Simulation summary

Within LAK on r²SCAN geometries, an In atom (neighbours O at 2.09, 2.12, 2.21, 2.22, 2.24 and 2.25 Å; nearest metal Zn at 2.97 Å; 6.19 Å from the defect) at an O vacancy (charge +1; the missing O was bonded to 2 Ga and 1 Zn; nearest metals Ga at 2.3 Å, Zn at 2.7 Å, Ga at 3.2 Å, Ga at 3.3 Å and Zn at 3.5 Å) in InGaZnO4 in the amorphous phase (remark: not checked against measurements; a learned potential made the glass; the isotropic part lacks core polarization; this form is never the stable one in HSE06) is found to have an isotropic hyperfine interaction with the indium-115 nucleus of 27.6 MHz, an A_min(¹¹⁵In) (hyperfine principal value of smallest magnitude) of 26.9 MHz, a ¹¹⁵In HFCC (intermediate-magnitude principal component) of 27.2 MHz and a largest-magnitude principal value of the ¹¹⁵In hyperfine tensor of 28.7 MHz.